The etch step (*Si)2(*SiH)Si(OCH3) + HCl(g) → (*Si)2SiCl(OCH3) + *SiH2 (HCl breaking the Si-Si dimer bond) on H-terminated Si(100)-(2×1) (one H per dimer atom) (1.18 nm² cell) was studied in r2SCAN+rVV10, where its Si-Cl distance at the transition state (a bond that the reaction forms) equals 3.16 Å, its Si-H distance at the transition state (a bond that the reaction forms) equals 1.73 Å, its Cl-H distance at the transition state (a bond that the reaction breaks) equals 1.80 Å, its Si-Si distance at the transition state (a bond that the reaction breaks) equals 2.93 Å and its lower bound on the transition state's imaginary frequency equals 691 cm-1.